Calculated properties

With PBE+D3(BJ), we obtain for the (010) surface of InAlGa2P4 (space group Cm) (5.9 Å film) (remark: doubtful: it includes the strain energy of another functional's geometry) a surface formation energy of 0.93 J m-2.
With PBEsol+D3(BJ), we obtain for S substituting for N (site 2 of 6) in ordered Al<sub>0.5</sub>In<sub>0.5</sub>N (space group #156) (1 in 24) (remark: doubtful: it includes the strain energy of another functional's geometry) a substitution energy of 2.27 eV.
With PET-OMat-S (machine-learned potential), we obtain for Al2InGaSe4 (space group I222) a mean atomic volume of 25.3 Å^3/atom.
With HSE06@PBE, we obtain for ordered CdS<sub>0.5</sub>Se<sub>0.5</sub>(100) (space group #31) (6.3 Å film) an electron affinity of 3.94 eV.
With rev-vdW-DF2, we obtain for GeIr(001) (space group #62) (9.4 Å film) an electron work function of 4.74 eV.
Calculations on HgPt<sub>3</sub> (space group #221) with r²SCAN+rVV10 (remark: doubtful: it includes the strain energy of another functional's geometry) yield a formation enthalpy of 0.04 eV per atom.
Calculations on the (001) surface of KAgSiO3 (space group C2/c) (5.0 Å film) with DFT-r2SCAN yield an ionisation energy of 4.47 eV.
Calculations on a neutral Al vacancy (site 2 of 3) in Al<sub>3</sub>BP<sub>4</sub> (space group #8) (32-atom cell, from the pure elements) with PBE+D3(BJ) (remark: doubtful: it includes the strain energy of another functional's geometry) yield a ΔE<sub>f</sub> of 3.30 eV.
Calculations on hexagonal Si<sub>2</sub>Y with PET-MAD-S 1.6 (machine-learned potential) yield a formation enthalpy of -0.56 eV per atom.
With DFT-r2SCAN, we obtain for C substituting for N (site 4 of 4) in Hf<sub>3</sub>N<sub>8</sub>Pb<sub>3</sub> (space group #44) (1 in 16) (remark: doubtful: it includes the strain energy of another functional's geometry) a substitution energy of 3.67 eV.
With DFT-PBEsol, we obtain for PbSSeSn(11-20) (space group #160) (8.4 Å film) an electron affinity of 3.61 eV.
Calculations on Sn substituting for As (next to 1 As, 2 Ni and 1 Pt) in As<sub>4</sub>NiPt (space group #14) (1 in 16) with DFT-PBEsol yield a density of states within about 0.4 eV of the Fermi energy of 0.268 states/eV per atom.
With PET-OMat-S (machine-learned potential), we obtain for AsCd<sub>2</sub>I(11-20) (space group #160) (4.5 Å film) a surface formation energy of 0.11 J m-2.
With rev-vdW-DF2, we obtain for Pb4TeS3 (space group Pm-3m) a shear modulus (VRH average) of 27.34 GPa, a modulus of elasticity (Hill average) of 68.86 GPa, a VRH Poisson's ratio of 0.259, an isotropic aggregate V<sub>P</sub> of 3.403 km/s, a transverse elastic wave velocity in the polycrystal of 1.940 km/s and a Θ<sub>D</sub> (elastic) of 206.4 K.
Calculations on the (100) surface of Hg3SeTe2 (space group I-4m2) (6.8 Å film) with PET-OMat-S+D3(BJ) (machine-learned potential) yield a surface formation energy of 0.29 J m-2.
With DFT-r2SCAN, we obtain for AgAu<sub>2</sub>Sn(001) (space group #63) (12.3 Å film) a theoretical VBM–CBM gap of 0.00 eV.